DFT results

Task: estimate the GGA-PBE result for ordered Ga0.5Al0.5Sb0.5As0.5 in I2_12_12_1.
Answer: average volume per atom 27 Å³/atom

Task: estimate the HSE06@PBE result for the (110) surface of zinc-blende AlAs in F-43m (14.1 Å film).
Answer: electron affinity 4.3 eV
Experiment gives AlAs (F-43m) an electron affinity of 3.5 eV (300 K).

Task: estimate the PBE+D3(BJ) result for Se4SnZr in P2/m.
Answer: lattice constant a 5.980 angstrom, b-axis length 3.770 angstrom, unit-cell parameter c 6.710 angstrom, density ρ 5.776 g/cm^3, mean NN distance 2.698 angstrom and β angle of the conventional unit cell 92.16 degrees

Task: estimate the revPBE result for a neutral Si_Cr center in a sheet of CrSiTe3 (30-atom host supercell).
Answer: work function 4.4 eV

Q: What does GGA-PBEsol give for MoCrAl in I4mm?
A: The Debye temperature from elastic constants is 510.7 K.

Q: What does SevenNet-l3i5 (machine-learned potential) give for AlAsGaN in Pmc2_1 (remark: doubtful: it relaxed to a cell whose proportions differ from the given one's by over 8%)?
A: The compression modulus is 85 GPa.

Q: What does GGA-PBEsol give for a neutral Vac_N center in a sheet of Al2BN3 (24-atom host supercell)?
A: The height difference Δz between the highest and lowest atoms is 0.000 angstrom and the largest displacement of a host atom is 0.175 angstrom.

Q: What does PBE+D3(BJ) give for the (0001) surface of alpha-quartz SiO2 in P3221 (5.5 Å film)?
A: The VBM depth below vacuum is 8.3 eV.
Measurements on SiO2 (amorphous) find an ionisation energy of 9.4 eV.

Q: What does SevenNet-0+D3(BJ) (machine-learned potential) give for Sb substituting for W (next to 3 S and 3 Te) in WMoS3Te in P3m1 (1 in 6)?
A: The ΔE_sub is 2.2 eV.

Task: estimate the GGA-PBE result for Ge2PtZr in Pmn2_1.
Answer: D(E) averaged from about 0.2 eV below to about 0.2 eV above EF 0.410 states/eV per atom

Task: estimate the GGA-PBEsol result for the orthorhombic Ni3Ta (001) surface (9.0 Å thick layer).
Answer: surface energy 2.9 J/m²

Q: What does r2SCAN+D4 give for Al2Zn in P-3m1?
A: The D(E) averaged from about 0.2 eV below to about 0.2 eV above EF is 0.324 states/eV per atom and the average Fermi velocity is 13.65 10⁵ m/s.